First-principles data

[r²SCAN] C2Hf2PTa (P6_3mc, #186): net magnetic moment = 0.0 μB per atom
[r2SCANh] Pb3W2O9 (C2) (remark: without LO-TO splitting): highest zone-center phonon frequency = 922 cm⁻¹